Calculated properties

Crystal, Case, Functional, Result
"transition state in the aqueous cleavage of the Si-H bond of SiH-H on an edge of a ten-atom cage cut from silicon and capped with H, as on a (100) face (a cluster model of silicon) by F⁻ with NH4⁺", "3 further explicit waters, etchant at 1 mol/L, its parts already together, direct path with no adduct; at this point: Si-F forms, Si-H breaks and H transfer", B3LYP-D4/C-PCM, interatomic distance r(Si-H) for the bond to the departing group 1.915 Å; imaginary frequency (absolute value) 410 cm^-1; bond-forming Si–F distance 1.741 Å; angle θ between the incipient bond and the bond to the leaving group (LG) 179 degrees
second transition state in the aqueous cleavage of the Si-H bond of Si(SiH3)3-H (a cluster model of silicon) by OH⁻, "no further explicit waters, etchant at 1 mol/L, associative path; at this point: Si-H breaks and H transfer", B3LYP-D4/C-PCM, interatomic distance r(Si-H) for the bond to the departing group 2.433 Å; imaginary frequency (absolute value) 330 cm^-1
product complex of the gas-phase abstraction SiH(N(CH3)2)3 + F → Si(N(CH3)2)3 + HF, multiplicity = 2, ωB97X-D3(BJ), r(Si–H) of the scissile bond 2.69 Å; Si-H Mayer bond order (bond broken by the reaction) 0.03; d(F–H) for the bond formed by the reaction 0.98 Å; Mayer bond order of the F–H bond formed in the reaction 0.85
gas-phase oxidative addition Rh(EtCp)(CO) + SiH2Cl2 → RhH(SiHCl2)(EtCp)(CO), -, ωB97X-D3(BJ), interatomic distance of the former Si–H bond in the product 2.36 Å; MBO(Si···H) for the cleaved bond in the product 0.11; new Rh–Si bond length in the product 2.27 Å; Mayer bond index for the Rh-Si bond formed in the product 0.92; new Rh–H bond length in the product 1.56 Å; Mayer bond index for the Rh-H bond formed in the product 0.78
first transition state in the aqueous oxidation of the Si-H bond of Si(GeH3)3-H (a cluster model of SiGe) by H2O2 with NH3, "3 further explicit waters, etchant at 1 mol/L, its parts already together, multistep oxidation; at this point: Si-O forms", B3LYP-D4/C-PCM, interatomic distance r(Si-H) for the bond to the departing group 1.485 Å; imaginary frequency (absolute value) 82 cm^-1; bond-forming Si–O distance 2.301 Å; angle θ between the incipient bond and the bond to the leaving group (LG) 80 degrees
the gas-phase protolysis SiH2I2 + HBr → SiHBrI2 + H2, -, ωB97X-D3(BJ), "Si–H interatomic distance for the bond that reacts in the first reactant 1.48 Å; MBO(Si–H) for the reacting bond in the first reactant 0.94; Hirshfeld atomic charge on silicon in reactant 1 0.24 e; H–Br bond length (reacting bond, second reactant) 1.42 Å; MBO of the reacting H–Br bond in reactant 2 0.99"
first transition state in the aqueous cleavage of the Si-H bond of Si(SiH3)2F-H (a cluster model of silicon) by water (helped by H3PO4), "3 further explicit waters, etchant at 1 mol/L, associative path; at this point: Si-O forms", B3LYP-D4/C-PCM, interatomic distance r(Si-H) for the bond to the departing group 1.518 Å; imaginary frequency (absolute value) 100 cm^-1; bond-forming Si–O distance 1.965 Å; angle θ between the incipient bond and the bond to the leaving group (LG) 80 degrees
first transition state in the aqueous cleavage of the Si-H bond of Si(OH)3-H by water (helped by NH3), "3 further explicit waters, etchant at 1 mol/L, associative path; at this point: Si-O forms and H transfer", B3LYP-D4/C-PCM, interatomic distance r(Si-H) for the bond to the departing group 1.484 Å; imaginary frequency (absolute value) 783 cm^-1; bond-forming Si–O distance 1.930 Å; angle θ between the incipient bond and the bond to the leaving group (LG) 83 degrees
intermediate in the aqueous oxidation of the Si-H bond of Si(OH)3-H by H2O2 with HF, "3 further explicit waters, etchant at 1 mol/L, its parts already together, multistep oxidation; at this point: adduct", B3LYP-D4/C-PCM, interatomic distance r(Si-H) for the bond to the departing group 1.485 Å
"F + SiH2Cl2 → HF + SiHCl2 (abstraction, gas phase)", -, ωB97X-D3(BJ), Si–H interatomic distance for the bond that reacts in the first reactant 1.47 Å; MBO(Si–H) for the reacting bond in the first reactant 0.94; Hirshfeld atomic charge on silicon in reactant 1 0.35 e